Computed values

compound & symmetry & method & remark & maximum on-site magnetic moment [Bohr magnetons] & J$_{s}$ [T] & magnitude of the spin polarisation of the Fermi-level density of states [%] & energy of the lowest non-ferromagnetic order relative to the ferromagnetic state [meV per magnetic atom] \\
\hline
rhombohedral scandium oxide Sc$_{3}$O & R-3m, rhombohedral & r2SCAN & the magnetic order is undecided & 0.44 & 0.05 & 14 & -2.7 \\